First-principles data

Crystal; Case; Functional; Remark; Result
bare InN(0001)-2×2 surface with In adatoms; "reaction GeH4(g) → GeH3* + H* (dissociative adsorption; GeH3 goes to the In rest atom and H to the In adatom) at an adatom and the nearest rest atom (bare In and bare In), 1.30 nm² supercell"; transition-state theory on rev-vdW-DF2//r2SCAN+rVV10; "r2SCAN+rVV10 missed its lab check on barriers; its electronic state is in doubt; the path was followed in a higher electronic state; the surface has already gained unpaired spins"; "log10 of the rate coefficient in s⁻¹ for crossing the barrier out of the adsorbed state at 400 °C 8.2; log10 of the rate coefficient in s⁻¹ for crossing the barrier out of the adsorbed state at 550 °C 8.8; log10 of the rate coefficient in s⁻¹ for crossing the barrier out of the adsorbed state at 700 °C 9.3"
α-cristobalite SiO₂(101) with single silanols (one OH per surface Si) at 4.9 per nm²; "reaction O-H* + O-SiCl3* → (O)2SiCl2* + HCl (later ligand exchange; following O-H* + SiCl4 → O-SiCl3* + HCl; the grafted Si is bonded to one O of the surface), 1.63 nm² supercell"; transition-state theory on HSE06-D3(BJ)//r2SCAN+rVV10; r2SCAN+rVV10 missed its lab check on barriers; "log10(k/s⁻¹) at 100 °C -7.6; log10(k/s⁻¹) at 200 °C -3.5; log10(k/s⁻¹) at 300 °C -0.9; log10(k/s⁻¹) at 400 °C 0.9"
(100)-oriented silicon (2×1 surface, 1 NH₂ + 1 H on each dimer, all NH₂ on one side of the dimer row); etch step (*Si)2(*SiH)Si(NH2) + HCl(g) → (*Si)2SiCl(NH2) + *SiH2 (HCl breaking the Si-Si dimer bond), cell area 1.18 nm²; transition-state theory on r2SCAN+rVV10; "this method missed its lab check on barriers; a higher saddle may lie on the way; a proton is already shared or passed in the adsorbed state"; "common logarithm of the rate coefficient in s⁻¹ for crossing the barrier from the adsorbed state at 25 °C -8.4; common logarithm of the rate coefficient in s⁻¹ for crossing the barrier from the adsorbed state at 250 °C 1.1; common logarithm of the rate coefficient in s⁻¹ for crossing the barrier from the adsorbed state at 600 °C 6.2"
hydroxylated monoclinic HfO2(001), with 7.6 bridging OH per nm²; "reaction O-H* + O-Mg(C5H5)* → (O)2Mg* + CpH (later ligand exchange; following O-H* + MgCp2 → O-Mg(C5H5)* + CpH; the grafted Mg is bonded to two O and one OH of the surface), 1.06 nm² cell"; transition-state theory on r2SCAN+rVV10; "this method missed its lab check on barriers; the products lie above the transition state"; "log10 of the barrier-crossing rate constant (k in s⁻¹) at 100 °C -4.7; log10 of the barrier-crossing rate constant (k in s⁻¹) at 200 °C -1.1; log10 of the barrier-crossing rate constant (k in s⁻¹) at 300 °C 1.3; log10 of the barrier-crossing rate constant (k in s⁻¹) at 400 °C 3.0"
hydroxylated α-Al2O3(0001), with 15.3 bridging OH per nm²; "reaction O-WF5* + H2O → O-WF4(OH)* + HF (co-reactant's ligand exchange; following O-H* + WF6 → O-WF5* + HF; the grafted W is bonded to one O of the surface), 1.37 nm² cell"; transition-state theory on RPBE//r2SCAN+rVV10; r2SCAN+rVV10 missed its lab check on barriers; "common logarithm of the rate coefficient in s⁻¹ for reaction from the adsorbed state at T = 300 °C 1.6; common logarithm of the rate coefficient in s⁻¹ for reaction from the adsorbed state at T = 400 °C 2.9"
otherwise H-covered Ge(001)-2×1; "reaction Si2H5* + H* → SiH2* + SiH4(g) (elimination from an adsorbed fragment; the group's SiH3 leaves with the other site's H, and its Si atom bonds to that site) at the two atoms of one dimer (Ge-Si2H5 and Ge-H), 2.56 nm² cell"; transition-state theory on r2SCAN+rVV10; "not checked against measurements; a lower path may exist; a spin crossing wasn't calculated"; "log10(k/s⁻¹) at 300 °C -5.1; log10(k/s⁻¹) at 400 °C -2.2; log10(k/s⁻¹) at 500 °C -0.1"
otherwise bare AlN(101̄0) surface; "reaction OH* → O* + H* (decomposition of an adsorbed fragment; the group's H moves to a surface N atom that is three or more bonds from its site, and its O atom bonds to a surface Al atom that is two bonds from its site) at two bonded surface atoms (Al-OH and N-H), cell area 1.23 nm²"; transition-state theory on rev-vdW-DF2//r2SCAN+rVV10; r2SCAN+rVV10 missed its lab check on barriers; "log10 of the barrier-crossing rate constant (k in s⁻¹) at 1100 °C 8.3; log10 of the barrier-crossing rate constant (k in s⁻¹) at 1350 °C 8.9; log10 of the barrier-crossing rate constant (k in s⁻¹) at 1600 °C 9.4"
otherwise adsorbate-free GaAs(110) surface; reaction H* + H* → H2(g) (recombinative desorption) at two bonded surface atoms (Ga-H and P-H), 1.35 nm² supercell; transition-state theory on r2SCAN+rVV10; "this method missed its lab check on barriers; a higher saddle may lie on the way"; "log10(k/s⁻¹) at 400 °C 1.1; log10(k/s⁻¹) at 550 °C 3.3; log10(k/s⁻¹) at 700 °C 4.9"
amorphous Si₂N₂O terminated with 1.7 NH₂, 3.4 OH and 3.4 NH groups per nm²; etch step (*NH)2(*O)Si(OH) + HF(g) + HF(g) → (*NH)(*O)SiF(OH) + *NH2 + HF(g) (HF breaking the Si-N back bond, with a second HF as the proton's relay), central Si with r(Si–O) = 1.62, 1.66 Å and r(Si–N) = 1.70, 1.73 Å before reaction, scissile bond 1.73 Å, A_cell = 1.18 nm²; transition-state theory on r2SCAN+rVV10; "this method missed its lab check on barriers; a higher saddle may lie on the way; its edge-sharing tetrahedra may be unusually reactive; one patch of a glass that a learned potential made; one site of one small amorphous model; the surface is metastable, as it has a lower form"; "common logarithm of the rate coefficient in s⁻¹ for crossing the barrier from the adsorbed state at 25 °C -3.8; common logarithm of the rate coefficient in s⁻¹ for crossing the barrier from the adsorbed state at 250 °C 3.3; common logarithm of the rate coefficient in s⁻¹ for crossing the barrier from the adsorbed state at 600 °C 7.2"
β-Si3N4(0001) with 6.0 OH and 6.0 NH per nm²; "etch step (*N)SiF3 + HF(g) + H2O(g) → *NH + H2O(g) + SiF4(g) (HF breaking the last Si-N back bond, with H2O as the proton's relay; once the site has reacted with 2 HF), 1.50 nm² cell"; transition-state theory on r2SCAN+rVV10; "this method missed its lab check on barriers; the adsorbed state has already changed a bond; the reference surface relaxed to a lower form; the surface is metastable, as it has a lower form"; "common logarithm of the rate coefficient in s⁻¹ for crossing the barrier from the adsorbed state at 25 °C -8.3; common logarithm of the rate coefficient in s⁻¹ for crossing the barrier from the adsorbed state at 250 °C 0.2; common logarithm of the rate coefficient in s⁻¹ for crossing the barrier from the adsorbed state at 600 °C 4.8"
hydroxylated bixbyite In₂O₃(111) (3.4 bridging OH nm⁻²); "reaction O-SnBr3* + H2O → O-SnBr2(OH)* + HBr (co-reactant's ligand exchange; following O-H* + SnBr4 → O-SnBr3* + HBr; the grafted Sn is bonded to one O and one OH of the surface), 1.78 nm² supercell"; transition-state theory on rev-vdW-DF2//r2SCAN+rVV10; "r2SCAN+rVV10 missed its lab check on barriers; a higher saddle may lie on the way; a lower path may exist; the barrier may be largely the molecule's release from another site; the products lie above the transition state"; log10 of the rate coefficient in s⁻¹ for crossing the barrier out of the adsorbed state at 400 °C 4.0
4H-polytype SiC(0001) carrying one H on every surface Si atom; reaction Si-H* + ZnEt2 → Si-ZnEt* + C2H6 (ligand exchange on a hydrogen-ended surface), cell area 0.98 nm²; transition-state theory on HSE06-D3(BJ)//r2SCAN+rVV10; "not checked against measurements; on the hexagonally stacked one of this polytype's two terraces"; "common logarithm of the rate coefficient in s⁻¹ for reaction from the adsorbed state at T = 300 °C -2.2; common logarithm of the rate coefficient in s⁻¹ for reaction from the adsorbed state at T = 400 °C 0.1"
Ru(101̄0) whose terrace holds 6.5 Cl atoms per nm²; etch step *RuCl3 + *Cl → RuCl4(g) (the Ru is an adatom, and takes Cl from the terrace), 0.92 nm² supercell; transition-state theory on rev-vdW-DF2//r2SCAN+rVV10; "not checked against measurements; its electronic state is in doubt; r2SCAN+rVV10's magnetism here may be an artefact; the products lie above the transition state"; "log10(k/s⁻¹) for barrier crossing at 25 °C 4.1; log10(k/s⁻¹) for barrier crossing at 250 °C 7.6; log10(k/s⁻¹) for barrier crossing at 600 °C 9.5"
clean ZnO(101̄0) surface (wurtzite, B4); "reaction ZnEt* → Zn* + Et* (further dissociation; following ZnEt2 → ZnEt* + Et*; the grafted Zn is bonded to one O of the surface), 1.34 nm² supercell"; transition-state theory on rev-vdW-DF2//r2SCAN+rVV10; "not checked against measurements; a lower path may exist"; "log10(k/s⁻¹) at 100 °C -15.5; log10(k/s⁻¹) at 200 °C -9.6; log10(k/s⁻¹) at 300 °C -5.7; log10(k/s⁻¹) at 400 °C -2.9"
otherwise clean pseudomorphic Si₀.₅Ge₀.₅(001)-2×1 on Si (−2.0% in-plane strain); "reaction GaCH3* → Ga* + CH3* (decomposition of an adsorbed fragment; the group's CH3 moves to a surface Ge atom that is bonded to its site) bridging neighbouring atoms of two dimers in one row (Si and Si), 2.36 nm² supercell"; transition-state theory on rev-vdW-DF2//r2SCAN+rVV10; "r2SCAN+rVV10 missed its lab check on barriers; one random arrangement of the alloy; the reference surface relaxed to a lower form"; "log10(k/s⁻¹) at 400 °C 5.5; log10(k/s⁻¹) at 600 °C 7.2; log10(k/s⁻¹) at 800 °C 8.2; log10(k/s⁻¹) at 1000 °C 9.0"
pristine (110) facet of rutile-phase GeO₂; "etch step *OH + *OH → *O + H2O(g) (H2O forming from OH and a neighbouring OH; once the site has reacted with 2 HCl), cell area 1.07 nm²"; transition-state theory on r2SCAN+rVV10; "not checked against measurements; sensitive to the slab's thickness; the initial surface may have a lower form; the products lie above the transition state"; "log10 of the barrier-crossing rate constant in s⁻¹ at 25 °C -22.8; log10 of the barrier-crossing rate constant in s⁻¹ at 250 °C -7.2; log10 of the barrier-crossing rate constant in s⁻¹ at 600 °C 1.2"
unpassivated clean In₀.₂₅Ga₀.₇₅N(101̄0) surface; "reaction Ga(CH3)3(g) → Ga(CH3)2* + CH3* (dissociative adsorption; Ga(CH3)2 goes to the N atom and CH3 to the Ga atom) at two bonded surface atoms (bare Ga and bare N), 1.39 nm² supercell"; transition-state theory on ωB97M-V//r2SCAN+rVV10; "r2SCAN+rVV10 missed its lab check on barriers; a barrierless path may exist; one random arrangement of the alloy; the saddle may be that of another motion"; "log10 of the rate coefficient in s⁻¹ for crossing the barrier out of the adsorbed state at 700 °C 12.4; log10 of the rate coefficient in s⁻¹ for crossing the barrier out of the adsorbed state at 900 °C 12.4; log10 of the rate coefficient in s⁻¹ for crossing the barrier out of the adsorbed state at 1100 °C 12.4"
Ta(110) whose terrace holds 3.3 F atoms per nm²; etch step *TaO + *F → TaOF(g) (the Ta is an adatom, and takes F from the terrace), 1.23 nm² supercell; transition-state theory on rev-vdW-DF2//r2SCAN+rVV10; "not checked against measurements; a higher saddle may lie on the way; the products lie above the transition state"; "log10(k/s⁻¹) for barrier crossing at 25 °C 4.2; log10(k/s⁻¹) for barrier crossing at 250 °C 7.8; log10(k/s⁻¹) for barrier crossing at 600 °C 9.8"
hydroxylated anatase TiO₂(001) with 4.7 terminal OH/nm²; reaction O-H* + AlMe2(OiPr) → O-AlMe(OiPr)* + CH4 (first ligand exchange), 1.28 nm² supercell; transition-state theory on r2SCAN+rVV10; "this method missed its lab check on barriers; a barrierless path may exist"; "log10 of the rate coefficient in s⁻¹ for crossing the barrier out of the adsorbed state at 100 °C 4.0; log10 of the rate coefficient in s⁻¹ for crossing the barrier out of the adsorbed state at 200 °C 5.8; log10 of the rate coefficient in s⁻¹ for crossing the barrier out of the adsorbed state at 300 °C 7.0; log10 of the rate coefficient in s⁻¹ for crossing the barrier out of the adsorbed state at 400 °C 7.8"
otherwise H-covered Al0.5Ga0.5N(0001); reaction CH3* + H* → CH4(g) (recombinative desorption) at two neighbouring top atoms (Ga-CH3 and Ga-H), H on three top atoms in four, 1.02 nm² cell; transition-state theory on rev-vdW-DF2//r2SCAN+rVV10; "r2SCAN+rVV10 missed its lab check on barriers; one random arrangement of the alloy"; "log10 of the barrier-crossing rate constant (k in s⁻¹) at 700 °C 1.8; log10 of the barrier-crossing rate constant (k in s⁻¹) at 900 °C 3.7; log10 of the barrier-crossing rate constant (k in s⁻¹) at 1100 °C 5.1"
YF3(010); ligand transfer F* + TiCl4 → Cl* + TiFCl3, which hands Cl to a top Y atom (originally bonded to 8 F), 1.66 nm² cell; transition-state theory on HSE06-D3(BJ)//r2SCAN+rVV10; "r2SCAN+rVV10 missed its lab check on barriers; a higher saddle may lie on the way; a lower path may exist; the products lie above the transition state; the saddle may be that of another motion; this method's largest rise lies between other states"; "log10 of the unimolecular rate constant in s⁻¹ at 150 °C, adsorbed state to transition state 6.4; log10 of the unimolecular rate constant in s⁻¹ at 250 °C, adsorbed state to transition state 7.6; log10 of the unimolecular rate constant in s⁻¹ at 350 °C, adsorbed state to transition state 8.4"
otherwise bare GaP(110) surface; reaction C2H5* + H* → C2H6(g) (recombinative desorption) at two top atoms that face each other across a trough (Ga-C2H5 and P-H), cell area 1.25 nm²; transition-state theory on rev-vdW-DF2//r2SCAN+rVV10; r2SCAN+rVV10 missed its lab check on barriers; "log10 of the barrier-crossing rate constant (k in s⁻¹) at 400 °C 4.7; log10 of the barrier-crossing rate constant (k in s⁻¹) at 550 °C 6.2; log10 of the barrier-crossing rate constant (k in s⁻¹) at 700 °C 7.2"
otherwise clean GaAs(110); "reaction SH* → S* + H* (decomposition of an adsorbed fragment; the group's H moves to a surface As atom that is bonded to its site) at two bonded surface atoms (Ga-SH and As-H), 1.35 nm² cell"; transition-state theory on RPBE//r2SCAN+rVV10; r2SCAN+rVV10 missed its lab check on barriers; "log10(k/s⁻¹) at 400 °C -0.9; log10(k/s⁻¹) at 550 °C 1.5; log10(k/s⁻¹) at 700 °C 3.3"
NH₂/NH₃-terminated GaN(0001) (3:1 ratio, one ligand on every top Ga); etch step *Ga + *NH2 + HF(g) + NH3(g) → *Ga-F + NH3(g) + NH3(g) (HF turning NH2 into NH3, with NH3 as the proton's relay), 1.05 nm² supercell; transition-state theory on HSE06-D3(BJ)//r2SCAN+rVV10; "not checked against measurements; the polar slab has an unscreened field"; "lg(k/s⁻¹) at 25 °C, reactant state an intermediate -10.0; lg(k/s⁻¹) at 250 °C, reactant state an intermediate 0.0; lg(k/s⁻¹) at 600 °C, reactant state an intermediate 5.3"